Calculated properties

| compound | symmetry | functional | result |
|---|---|---|---|
| Sr2PtAgSn2 | Pmc21, orthorhombic | DFT (r2SCAN) | density of states at the Fermi level with spin-orbit coupling 0.48 per eV per atom |
| MgRuGe | I4mm | DFT (r2SCAN) | cell volume per atom 15.2 A^3/atom |
| Sb2OS2 | P4/nmm | hybrid DFT (HSE06) | calculated energy gap 0.47 eV |
| SrRh4As3 | P4/mmm, tetragonal | DFT (r2SCAN) | lightness in the CIE L*a*b* color space 77; CIELAB red-green coordinate a* 1; CIELAB b* 3; chroma C* 3 |